Computed values

Crystal & Symmetry & System & Method & Remark & Result \\
\hline
Fe1.75Ga0.25O3 & R-3c & random alloy & r2SCAN+U & - & mean first-shell distance R for Fe–O pairs 2.03 Å; mean first-shell distance R for Ga–O pairs 2.01 Å \\
VGaO3 & C2/c & random alloy & r2SCAN+U & - & mean first-shell distance R for V–O pairs 2.03 Å; mean first-shell distance R for Ga–O pairs 2.01 Å \\
(BixSb1−x)2Te3 (x = 0.6335) & R-3m, No. 166 & configurationally random alloy & r2SCAN+rVV10 & - & mean first-shell distance R for Bi–Te pairs 3.15 Å; mean first-shell distance R for Sb–Te pairs 3.10 Å \\
BaMoxW1−xO4 (x = 0.35) & I4_1/a, No. 88 & configurationally random alloy & r2SCAN & - & mean first-shell distance R for Mo–O pairs 1.77 Å; mean first-shell distance R for W–O pairs 1.78 Å \\
AgCuCdGeS4 & Pmn2_1, No. 31 & configurationally random alloy & r2SCAN & - & mean first-shell distance R for Ag–S pairs 2.52 Å; mean first-shell distance R for Cu–S pairs 2.32 Å \\
(AgxCu1−x)2CdGeS4 (x = 0.75) & Pmn2_1, No. 31 & configurationally random alloy & r2SCAN & - & mean first-shell distance R for Ag–S pairs 2.54 Å; mean first-shell distance R for Cu–S pairs 2.33 Å \\
HfxZr1−xN (x = 0.233) & Fm-3m, No. 225 & configurationally random alloy & r2SCAN & - & mean first-shell distance R for Hf–N pairs 2.26 Å; mean first-shell distance R for Zr–N pairs 2.30 Å \\
NixFe1−xTa2O6 (x = 0.5) & P4_2/mnm, No. 136 & configurationally random alloy & r2SCAN+U & - & mean first-shell distance R for Ni–O pairs 2.09 Å; mean first-shell distance R for Fe–O pairs 2.14 Å \\
ZnSnSbAs & I-42d, No. 122 & configurationally random alloy & r2SCAN+rVV10 & - & mean first-shell distance R for Zn–Sb pairs 2.62 Å; mean first-shell distance R for Zn–As pairs 2.47 Å; mean first-shell distance R for Sn–Sb pairs 2.80 Å; mean first-shell distance R for Sn–As pairs 2.64 Å \\
YTi0.5Mn0.5O3 & Pnma & random alloy & r2SCAN+U & - & mean first-shell distance R for Ti–O pairs 1.99 Å; mean first-shell distance R for Mn–O pairs 2.15 Å \\
InAs1−xSbx (x = 0.378) & F-43m, No. 216 & configurationally random alloy & r2SCAN+rVV10 & - & mean first-shell distance R for In–As pairs 2.65 Å; mean first-shell distance R for In–Sb pairs 2.80 Å \\
Ba4GeAs2P2 & P-43n, No. 218 & configurationally random alloy & r2SCAN+rVV10 & - & mean first-shell distance R for Ge–As pairs 2.49 Å; mean first-shell distance R for Ge–P pairs 2.37 Å \\
GaxAu1−xSb (x = 0.633) & F-43m, No. 216 & configurationally random alloy & r2SCAN+rVV10 & Its Au was calculated without spin, though such an ion may have a moment. In our three tests the state with spin was the lower, so these values may be a wrong state's & mean first-shell distance R for Ga–Sb pairs 2.64 Å; mean first-shell distance R for Au–Sb pairs 2.65 Å \\
V0.75Mn0.25O2 & Pmma & random alloy & r2SCAN+U & - & mean first-shell distance R for V–O pairs 1.93 Å; mean first-shell distance R for Mn–O pairs 1.90 Å \\
Mn0.75Zr0.25Pt3 & Pm-3m & random alloy & r2SCAN & - & mean first-shell distance R for Mn–Pt pairs 2.78 Å; mean first-shell distance R for Zr–Pt pairs 2.81 Å \\
CaxSc1−xCu2Si2 (x = 0.25) & I4/mmm, No. 139 & configurationally random alloy & r2SCAN & - & mean first-shell distance R for Ca–Cu pairs 3.17 Å; mean first-shell distance R for Ca–Si pairs 3.00 Å; mean first-shell distance R for Sc–Cu pairs 3.15 Å; mean first-shell distance R for Sc–Si pairs 2.95 Å \\
Zr2Si0.5Ni0.5 & I4/mcm, No. 140 & configurationally random alloy & r2SCAN & - & mean first-shell distance R for Zr–Si pairs 2.81 Å; mean first-shell distance R for Zr–Ni pairs 2.79 Å; average Si–Si nearest-neighbor distance 2.72 Å; mean first-shell distance R for Si–Ni pairs 2.62 Å; average Ni–Ni nearest-neighbor distance 2.56 Å \\
CdxSr1−xS (x = 0.938) & P6_3mc, No. 186 & configurationally random alloy & r2SCAN+rVV10 & - & mean first-shell distance R for Cd–S pairs 2.54 Å; mean first-shell distance R for Sr–S pairs 2.84 Å \\
Nb2Ga0.25Sn0.75C & P6_3/mmc, No. 194 & configurationally random alloy & r2SCAN & - & mean first-shell distance R for Nb–Ga pairs 2.92 Å; mean first-shell distance R for Nb–Sn pairs 2.95 Å; average Ga–Ga nearest-neighbor distance 3.17 Å; mean first-shell distance R for Ga–Sn pairs 3.20 Å; average Sn–Sn nearest-neighbor distance 3.25 Å \\
CaZn2.5Ni2.5 & P6/mmm, No. 191 & configurationally random alloy & r2SCAN & - & average Zn–Zn nearest-neighbor distance 2.58 Å; mean first-shell distance R for Zn–Ni pairs 2.49 Å; average Ni–Ni nearest-neighbor distance 2.46 Å \\
Cd0.25Zn0.75SnAs2 & I-42d & random alloy & r2SCAN+rVV10 & - & mean first-shell distance R for Cd–As pairs 2.61 Å; mean first-shell distance R for Zn–As pairs 2.46 Å \\
Au(Al1−xInx)2 (x = 0.762) & Fm-3m, No. 225 & configurationally random alloy & r2SCAN & - & mean first-shell distance R for Au–Al pairs 2.68 Å; mean first-shell distance R for Au–In pairs 2.82 Å \\
(SbxBi1−x)2Se3 (x = 0.875) & Pnma, No. 62 & configurationally random alloy & r2SCAN+rVV10 & - & mean first-shell distance R for Sb–Se pairs 2.78 Å; mean first-shell distance R for Bi–Se pairs 2.87 Å \\
Ca3GeO0.25N0.75 & Pm-3m, No. 221 & configurationally random alloy & r2SCAN & - & mean first-shell distance R for Ca–O pairs 2.40 Å; mean first-shell distance R for Ca–N pairs 2.38 Å \\
Nb3In0.5Bi0.5 & Pm-3n, No. 223 & configurationally random alloy & r2SCAN & - & mean first-shell distance R for Nb–In pairs 2.97 Å; mean first-shell distance R for Nb–Bi pairs 3.00 Å \\
W(S1−xSex)2 (x = 0.889) & P6_3/mmc, No. 194 & configurationally random alloy & r2SCAN+rVV10 & - & mean first-shell distance R for W–S pairs 2.41 Å; mean first-shell distance R for W–Se pairs 2.53 Å \\
Cr3Ge0.25Ir0.75 & Pm-3n & random alloy & r2SCAN & - & mean first-shell distance R for Cr–Ge pairs 2.66 Å; mean first-shell distance R for Cr–Ir pairs 2.65 Å \\
YxSn1−xMgCu4 (x = 0.75) & F-43m, No. 216 & configurationally random alloy & r2SCAN & - & mean first-shell distance R for Y–Mg pairs 3.12 Å; mean first-shell distance R for Y–Cu pairs 2.96 Å; mean first-shell distance R for Sn–Mg pairs 3.00 Å; mean first-shell distance R for Sn–Cu pairs 2.95 Å \\
Zn0.867Pd0.133S & F-43m & random alloy & r2SCAN & - & mean first-shell distance R for Zn–S pairs 2.33 Å; mean first-shell distance R for Pd–S pairs 2.41 Å \\
CrxFe1−xB4 (x = 0.5) & Pnnm, No. 58 & configurationally random alloy & r2SCAN & - & mean first-shell distance R for Cr–B pairs 2.15 Å; mean first-shell distance R for Fe–B pairs 2.15 Å \\
(GaxCo1−x)2O3 (x = 0.875) & C2/m, No. 12 & configurationally random alloy & r2SCAN & - & mean first-shell distance R for Ga–O pairs 1.94 Å; mean first-shell distance R for Co–O pairs 1.89 Å \\
NixFe1−xWO4 (x = 0.5) & P2/c, No. 13 & configurationally random alloy & r2SCAN+U & - & mean first-shell distance R for Ni–O pairs 2.08 Å; mean first-shell distance R for Fe–O pairs 2.12 Å \\